Calculated properties

According to WC, MgHf4N5 in I4/m, tetragonal (under uniaxial strain of +1.5% in the [001] direction) has a density of states within about 0.2 eV of the Fermi level of 0.208 states/eV per atom. According to r2SCAN+SOC, V2Au in C2/m (+1% biaxial strain in the (100) plane) has a density of states within about 0.2 eV of the Fermi level of 0.936 states/eV per atom. At the optPBE-vdW level, UIr2 in Fd-3m, cubic shows a density of states within about 0.2 eV of the Fermi level of 1.568 states/eV per atom, a spin polarisation near the Fermi level of 40.89 % and a largest spin moment on one atom of 1.325 μB. At the DFT-PBEsol level, Ti2Pt3Ni3 in Pmmm, orthorhombic (under uniaxial strain of -0.5% in the [010] direction) (remark: doubtful: the average over energy may be far from the value at the Fermi level itself, and can even change the other way) shows a density of states within about 0.2 eV of the Fermi level of 0.334 states/eV per atom. According to DFT (r2SCAN), Mn7Co in I4/mmm, tetragonal has a density of states within about 0.2 eV of the Fermi level of 0.821 states/eV per atom, a spin polarisation near the Fermi level of -14.31 % and a largest spin moment on one atom of 2.879 μB. At the DFT (LDA) level, CoIn4Cu5 in P3m1 (on the lattice of CoAg4Cu5) shows a density of states within about 0.2 eV of the Fermi level of 0.616 states/eV per atom and a largest spin moment on one atom of 0.000 μB. At the MS-PBEl level, PtNi2Si in I-4m2 shows a density of states within about 0.2 eV of the Fermi level of 0.691 states/eV per atom and a mean Fermi velocity of 3.603 10⁵ m/s. According to DFT (r2SCAN), Ni2Se3 in R-3, rhombohedral (biaxially strained by -1.5% in the (0001) plane, cell otherwise fixed) has a density of states within about 0.2 eV of the Fermi level of 0.580 states/eV per atom, an energy relative to the unstrained cell of 6.142 meV/atom and a mean in-plane stress, positive in tension of -3.650 GPa. At the DFT (r2SCAN) level, BaPdBN in P4/nmm shows a density of states within about 0.2 eV of the Fermi level of 0.142 states/eV per atom. At the LAK level, BaSrHg2Sb2 in P-3m1, trigonal (under 6 GPa) shows a density of states within about 0.2 eV of the Fermi level of 0.291 states/eV per atom. At the N12 level, MgAgAs-type ErNiSb shows a density of states within about 0.2 eV of the Fermi level of 2.751 states/eV per atom, a mean Fermi velocity of 0.631 10⁵ m/s, a spin polarisation near the Fermi level of -89.78 % and a largest spin moment on one atom of 2.510 μB. At the DFT (LDA) level, W2CoAl3 in R-3m (+3% biaxial strain in the (0001) plane) shows a density of states within about 0.2 eV of the Fermi level of 0.318 states/eV per atom. According to LAK, Sr2FeTaO6 in P4/mmm, tetragonal (under biaxial strain of +1% in the (001) plane) has a density of states within about 0.2 eV of the Fermi level of 0.092 states/eV per atom, a spin polarisation near the Fermi level of -59.72 % and a largest spin moment on one atom of 4.159 μB. According to HSE12s, TaNb2W4Cr in R-3m has a density of states within about 0.2 eV of the Fermi level of 0.512 states/eV per atom. At the OFR2 level, Ni5Mn2Sb in I4/mmm, tetragonal shows a density of states within about 0.2 eV of the Fermi level of 0.593 states/eV per atom and a largest spin moment on one atom of 3.380 μB. According to vdW-DF2, GaSb4P2As3 in R3m, rhombohedral has a density of states within about 0.2 eV of the Fermi level of 0.136 states/eV per atom. According to DFT-PBEsol, W5TaNi2 in P-4m2 has a density of states within about 0.2 eV of the Fermi level of 1.146 states/eV per atom. At the WC level, RuGeO4 in Cmmm, orthorhombic (remark: doubtful: the average over energy may be far from the value at the Fermi level itself, and can even change the other way) shows a density of states within about 0.2 eV of the Fermi level of 0.584 states/eV per atom. At the BEEF-vdW level, Ti3Ru in Fm-3m, cubic (under 7.5 GPa) shows a density of states within about 0.2 eV of the Fermi level of 1.506 states/eV per atom, a mean Fermi velocity of 3.041 10⁵ m/s, a spin polarisation near the Fermi level of -12.18 % and a largest spin moment on one atom of 0.802 μB. At the MN12-SX level, A15 V3Si in Pm-3n (+1.5% uniaxial strain along [111]) shows a density of states within about 0.2 eV of the Fermi level of 0.756 states/eV per atom. According to hybrid DFT (HSE06), V3Co2 in C2/c has a density of states within about 0.2 eV of the Fermi level of 0.659 states/eV per atom. At the rev-vdW-DF2 level, ZrAgZn in P-62m, hexagonal (+1.2% shear, axes [0001] and [1-100]) shows a density of states within about 0.2 eV of the Fermi level of 0.808 states/eV per atom. At the rev-vdW-DF2 level, Pd2CuSn in P4/mmm, tetragonal shows a density of states within about 0.2 eV of the Fermi level of 0.404 states/eV per atom, a mean Fermi velocity of 6.633 10⁵ m/s, a shear modulus (Hill average) of 43.96 GPa, a Young's modulus (Hill average) of 119.2 GPa, an elastic constant C11 of 176.9 GPa and an elastic constant C12 of 115.1 GPa. According to rMS-RPBEl, Nb3Pd2 in I4/mmm, tetragonal has a density of states within about 0.2 eV of the Fermi level of 0.741 states/eV per atom.